Calculated properties

| formula | space group | case | theory | remark | result |
|---|---|---|---|---|---|
| BIr2LaZn2 | P4/mmm, tetragonal | Y atom occupying a La lattice site (Y_La), 1 out of 4 | r2SCAN | - | density of states within about 0.4 eV of the Fermi level 0.265 states/eV per atom |
| Ge7S2Se2Te3 | Cm | Sb substituting for Ge (site 6 of 7), 1 in 28 | N12 | - | computed widest gap near the Fermi level 0.263 eV; computed gap between filled and empty levels 0.000 eV |
| C3Ge3Si4 | Cm, monoclinic | neutral Ge-site vacancy (V_Ge) (next to 4 Si), 30-site supercell, all Δμ = 0 relative to the elemental phases | r2SCAN | doubtful: two programs disagree under PBEsol | formation energy 0.3 eV |
| FeGe2RuSr(100) surface | I-4m2, tetragonal | film thickness 4.1 Å | PBEsol | - | density of states within about 0.2 eV of the Fermi level 0.823 states/eV per atom; spin polarisation near the Fermi level -28.60 %; largest spin moment on one atom 2.326 μB |